{"formula": "HfCp(NMe2)3 adsorbed on amorphous SiO2 with 4.1 F per nm²", "case": "coverage 0.69 per nm², intact", "xc": "r2SCAN+rVV10", "remark": "one small patch, and a learned potential made the glass; the surface is metastable, as it has a lower form", "shortest Hf-O bond length between adsorbate and surface [angstrom]": 2.27, "shortest N-Si bond length between adsorbate and surface [angstrom]": 1.86, "largest-magnitude change in Hf-N bond length on adsorption (signed) [angstrom]": 0.336, "largest-magnitude change in Hf-C bond length on adsorption (signed) [angstrom]": -0.082, "largest-magnitude change in C-N bond length on adsorption (signed) [angstrom]": 0.046}